Calculated properties

When CoP2O7 [C2] is calculated with GAM, the calculated energy separation between the highest filled and lowest empty states is 0.030 eV.

When substitutional Ga on the Zn site (GaZn) in LiNbO3-type ZnGeO3 [R3c, rhombohedral] (substituted fraction x = 1/8) is calculated with r2SCAN, the ΔE_sub is 0.70 eV.

When an atomically thin sheet of Sn2HfS4Se2 [C2/m, monoclinic] (1 ML) is calculated with BEEF-vdW, the valence band maximum below the vacuum level is 6.35 eV.

When MoZrBa2O6 [I4/mmm, tetragonal] is calculated with WC, the density of states within about 0.4 eV of the Fermi energy is 0.400 states/eV per atom, the spin polarization near EF is 21.28 % and the largest local magnetic moment (spin contribution) is 0.508 μB.

When a neutral Sc vacancy (VSc) (site 3 of 3) in ZrSc5Sb6 [C2/m, monoclinic] (48-site supercell) is calculated with r2SCAN, the density of states within about 0.4 eV of the Fermi energy is 0.223 states/eV per atom.

When CePdSb2 [P4/nmm] is calculated with PBEsol, the density of states within about 0.4 eV of the Fermi energy is 1.921 states/eV per atom.

We ran MS0 on ZrCu2STe2 [C2/m, monoclinic] and found that its calculated E_gap is 0.41 eV.

When TaSr2RbO5(010) surface [Immm, orthorhombic] (12.5 Å slab) is calculated with MS-PBEl, the calculated E_gap is 2.26 eV.

We ran BEEF-vdW on substitutional C on the O site (CO) (site 2 of 2) in Nb4O5 [P4_2/nmc, tetragonal] (substituted fraction x = 1/20) (remark: doubtful: it includes the strain energy of another functional's geometry) and found that its ΔE_sub is 5.22 eV.

We ran LDA on substitutional Fe on the vanadium site (Fe_V) (site 1 of 2) in Ga2RuV5 [P-4m2, tetragonal] (substituted fraction x = 1/20) and found that its density of states within about 0.4 eV of the Fermi energy is 0.943 states/eV per atom.

When ordered Ba1.5Sr0.5Si3 [Amm2, orthorhombic] is calculated with PET-OMat-S (machine-learned potential), the mean atomic volume is 27.1 Å³/atom.

We ran PET-OMat-S (machine-learned potential) on the (11-20) surface of Cr2C [R-3m] (6.9 Å film) and found that its E_surf is 3.12 J/m^2.

We ran r2SCAN on substitutional H on the O site (HO) (site 1 of 3) in Bi2SO6 [C2/c, monoclinic] (4.17% H doping) and found that its calculated largest energy gap near the Fermi level is 2.100 eV and its calculated energy separation between the highest filled and lowest empty states is 1.039 eV.

We ran SevenNet-0 (machine-learned potential) on ordered SrMg0.5Zn0.5(110) surface [Fm-3m, cubic] (8.4 Å slab) and found that its E_surf is 0.25 J/m^2.

When an atomically thin sheet of ordered GaTe0.5S0.5 [P-3m1, trigonal] (4-layer) is calculated with rev-vdW-DF2, the valence band maximum below the vacuum level is 5.54 eV.

We ran PBEsol on substitutional Ag on the Sn site (AgSn) in Cu3Au-type SnPt3 (substituted fraction x = 1/8) and found that its ΔE_sub is 1.60 eV.

When substitutional F on the O site (FO) (site 2 of 5) in Gd2SiO5 [P2_1/c, monoclinic] (substituted fraction x = 1/20) is calculated with PBEsol, the unit cell dimension a is 9.058 Å, the cell length b is 7.283 Å, the unit-cell edge length c is 6.672 Å, the mean dopant-site bond length (CN = 4) is 2.448 Å and the per-atom volume change ΔV/V0 is 2.491 %.

When Pd4Sc3Mg2(0001) surface [P-3m1, trigonal] (8.7 Å slab) is calculated with PBEsol, the density of states within about 0.2 eV of the Fermi energy is 0.708 states/eV per atom.

When substitutional As on the S site (AsS) (next to 2 Hg and 4 Mg) in ordered Mg0.75Hg0.25S [Cmmm, orthorhombic] (substituted fraction x = 1/16) is calculated with optPBE-vdW (remark: doubtful), the calculated largest energy gap near the Fermi level is 0.394 eV.

When Pt6Te7I [Cm, monoclinic] (small pair separation) is calculated with PET-MAD-S 1.6 (machine-learned potential), the pair interaction energy (negative = attractive) is 0.066 eV.

When Li substituting for Mg (site 2 of 3) in Mg5Sb [Cmmm] (1 in 30) is calculated with r²SCAN+rVV10 (remark: doubtful: it includes the strain energy of another functional's geometry), the ΔE_sub is -0.35 eV.

We ran PBEsol on Cu5Ru(100) surface [C2/m, monoclinic] (3.8 Å slab) and found that its calculated E_gap is 0.00 eV.

When NiCuAl4 [P-3m1] is calculated with MACE-MPA-0 (machine-learned potential) (remark: without LO-TO splitting), the highest-frequency Γ mode without LO–TO splitting is 303 cm^-1.

When substitutional Ta on the vanadium site (Ta_V) in FeVTi2 [P4/mmm, tetragonal] (substituted fraction x = 1/8) is calculated with PET-OMat-S (machine-learned potential), the ΔE_sub is 0.10 eV.